DFT results

SiGe (space group F-43m), recoiling Si atom, bonded to 4 Ge, 144-atom cell at 0 K, kicked along [-1 1 0.2], 43° from pointing at a bonded neighbour, on a line that passes 0.5 Å from the Si atom 3.9 Å ahead, one trajectory after a recoil of 11.9 eV; r2SCAN molecular dynamics; time of maximum potential energy: 112.9 fs; PKA displacement magnitude Δr at maximum E_pot: 4.12 Å; d_min(Ge–Ge) reached in the cell: 2.39 Å; minimum Ge–Si pair separation r_min attained in the simulation box: 1.90 Å; d_min(Si–Si) reached in the cell: 2.28 Å
Al2O3 (aluminium oxide), Al primary knock-on atom (PKA), corundum structure, PKA coordinated by 6 O, 190-atom supercell at 0 K, recoil direction [1 -0.1 -0.9 0.02], 42° from the direction to a bonded neighbor, impact parameter 0.5 Å with the Al atom 2.8 Å ahead, single trajectory, PKA energy 88.7 eV; r2SCAN molecular dynamics; time of maximum potential energy: 53.4 fs; PKA displacement magnitude Δr at maximum E_pot: 2.90 Å; d_min(Al–Al) reached in the cell: 1.15 Å; minimum Al–O pair separation r_min attained in the simulation box: 1.14 Å; d_min(O–O) reached in the cell: 1.60 Å
HfO2 (hafnium dioxide), O primary knock-on atom (PKA), monoclinic baddeleyite structure, axes a < b < c, β = 99°, bonded to 4 Hf, 192-atom cell at 0 K, kicked along [0.17 -1 0.28], 30° from pointing at a bonded neighbour, on a line that passes 1.1 Å from the Hf atom 1.9 Å ahead, one trajectory after a recoil of 35.7 eV; r2SCAN molecular dynamics; time of maximum potential energy: 93.5 fs; PKA displacement magnitude Δr at maximum E_pot: 2.12 Å; d_min(Hf–Hf) reached in the cell: 2.85 Å; minimum Hf–O pair separation r_min attained in the simulation box: 1.36 Å; d_min(O–O) reached in the cell: 1.23 Å
Si (elemental silicon) (space group Fd-3m), Si primary knock-on atom (PKA), PKA coordinated by 4 Si, 144-atom supercell, 0 K, recoil direction [1 -0.62 0.12], 43° from the direction to a bonded neighbor, impact parameter 1.0 Å with the Si atom 3.7 Å ahead, single trajectory, PKA energy 17.2 eV; r2SCAN molecular dynamics; time of maximum potential energy: 82.9 fs; PKA displacement magnitude Δr at maximum E_pot: 3.66 Å; d_min(Si–Si) reached in the cell: 1.85 Å
MgO (magnesium monoxide) (space group Fm-3m), O primary knock-on atom (PKA), PKA bonded to 6 Mg, 184-atom supercell, T = 0 K, recoil about 3° off [111] and 53° from the direction to a bonded neighbor, impact parameter 0.2 Å with the Mg atom 3.6 Å ahead, single trajectory at a PKA energy of 67.5 eV; r2SCAN molecular dynamics; time of maximum potential energy: 52.7 fs; PKA displacement magnitude Δr at maximum E_pot: 2.70 Å; d_min(Mg–Mg) reached in the cell: 1.65 Å; minimum Mg–O pair separation r_min attained in the simulation box: 1.02 Å; d_min(O–O) reached in the cell: 1.20 Å
Si3N4 (trisilicon tetranitride), N primary knock-on atom (PKA), β-Si3N4 structure, PKA off the threefold axes with 3 Si neighbors, 182-atom supercell, 0 K, recoil direction [0.1 -0.05 -0.05 1], 38° from the direction to a bonded neighbor, impact parameter 1.1 Å with the Si atom 1.4 Å ahead, single trajectory, PKA energy 20.6 eV; r2SCAN molecular dynamics; time of maximum potential energy: 43.8 fs; PKA displacement magnitude Δr at maximum E_pot: 2.47 Å; d_min(N–N) reached in the cell: 1.35 Å; minimum N–Si pair separation r_min attained in the simulation box: 1.32 Å; d_min(Si–Si) reached in the cell: 2.54 Å